First-principles data

Formula, Symmetry, Method, n(0), High-frequency relative permittivity, Refractive index at a wavelength of 589 nm, Optical birefringence (λ → ∞), Optical birefringence at 589 nm, Direct-transition absorption onset at α = 1 × 10⁴ cm⁻¹ [eV]
BiAuOS, P21, r²SCAN shifted to the HSE06 gap + spin-orbit coupling, 2.92, 8.51, 3.54, 0.107, 0.398, 1.84